Simulation summary

Nb2W2S5Se3 (P3m1) by LDA (remark: doubtful: it includes the strain energy of another functional's geometry) => ΔHf -0.94 eV per atom
TaMoO4 (P2_1/c) by PBE => ΔHf -2.10 eV per atom